DFT results

## cubic Ta₂MnCo intermetallic (Fm3̄m)
r²SCAN results
density of states at the Fermi level: 0.31 per eV per atom

## hexagonal Mg₄NiPtIn₂ intermetallic (P6̄m2)
r²SCAN results
density of states at the Fermi level: 0.35 per eV per atom

## BaLa2CuS4 (Cmcm)
r2SCAN+rVV10 results
density of states at the Fermi level: 0.25 per eV per atom

## tetragonal Cu₂TiSb (copper titanium antimonide) (P4/mmm)
r²SCAN results
density of states at the Fermi level: 0.42 per eV per atom

## orthorhombic Zr₆NbPd₅ intermetallic (Immm)
r²SCAN results
density of states at the Fermi level: 0.96 per eV per atom

## orthorhombic Zr₈MoSn₂ intermetallic (Immm)
r²SCAN results
density of states at the Fermi level: 0.95 per eV per atom

## Mg4Au3Ge (P4/mmm)
r²SCAN results
density of states at the Fermi level: 0.28 per eV per atom

## monoclinic La₄RhPt₂ intermetallic (C2/m)
r²SCAN results
density of states at the Fermi level: 0.75 per eV per atom

## Ba6Au2As (Pnnm)
r²SCAN results
density of states at the Fermi level: 0.82 per eV per atom

## hexagonal Hf₂Co₁₂P₇ (hafnium cobalt phosphide) (P6̄)
r²SCAN results
density of states at the Fermi level: 0.29 per eV per atom

## tetragonal VFe₃Ni₁₂ intermetallic (P4/mmm)
r²SCAN results
density of states at the Fermi level: 0.58 per eV per atom

## tetragonal YPt₂In₂ intermetallic (P4/nmm)
r²SCAN results
density of states at the Fermi level: 0.44 per eV per atom

## tetragonal LaTaIr₂Al intermetallic (I4̄m2)
r²SCAN results
density of states at the Fermi level: 1.20 per eV per atom

## rhombohedral ZrCu₈In₃ intermetallic (R3m)
r²SCAN results
density of states at the Fermi level: 0.27 per eV per atom

## tetragonal Ca₂InGa₇ intermetallic (P4̄m2)
r²SCAN results
density of states at the Fermi level: 0.20 per eV per atom

## rhombohedral Y₃Rh₂ intermetallic (R3̄)
r²SCAN results
density of states at the Fermi level: 0.60 per eV per atom

## hexagonal Hf₃Cu₂Zn₃ intermetallic (P6̄2m)
r²SCAN results
density of states at the Fermi level: 0.78 per eV per atom

## orthorhombic Eu₃Sc₂O₇ (europium scandium oxide) (Cmc2₁)
r²SCAN results
density of states at the Fermi level: 0.98 per eV per atom

## RbBeCrTe3 (Cmcm)
r2SCAN+rVV10 results
density of states at the Fermi level: 0.14 per eV per atom

## tetragonal La₂Pt₃Al₄Ge (lanthanum platinum aluminum germanide) (P4̄m2)
r²SCAN results
density of states at the Fermi level: 0.52 per eV per atom

## Ti₃SnC₂ MAX phase (P6₃/mmc)
r²SCAN results
density of states at the Fermi level: 0.33 per eV per atom

## CaMg2Pd2Ge2 (R-3m)
r²SCAN results
density of states at the Fermi level: 0.78 per eV per atom

## tetragonal Ba₅SnI₄ (barium tin iodide) (I4/m)
r2SCAN+rVV10 results
density of states at the Fermi level: 0.43 per eV per atom

## hexagonal LaRh₂Al₃ intermetallic (P6/mmm)
r²SCAN results
density of states at the Fermi level: 0.55 per eV per atom

## Mg3InSn2 (C2/c)
r²SCAN results
density of states at the Fermi level: 0.32 per eV per atom

## monoclinic Sb₂Se (P2/m)
r2SCAN+rVV10 results
density of states at the Fermi level: 0.36 per eV per atom

## Mg5Ag6Ga (Immm)
r²SCAN results
density of states at the Fermi level: 0.26 per eV per atom

## Hf3NiRu2GaAl2 (Amm2)
r²SCAN results
density of states at the Fermi level: 0.54 per eV per atom

## tetragonal Ag₈P (silver phosphide) (I4/mmm)
r²SCAN results
density of states at the Fermi level: 0.27 per eV per atom

## orthorhombic Y₃RuPt₂InSn₂ (Amm2)
r²SCAN results
density of states at the Fermi level: 0.70 per eV per atom

## monoclinic YMg₅Pd₆ intermetallic (P2/m)
r²SCAN results
density of states at the Fermi level: 0.41 per eV per atom

## orthorhombic NiAu₁₄Sn intermetallic (Amm2)
r²SCAN results
density of states at the Fermi level: 0.36 per eV per atom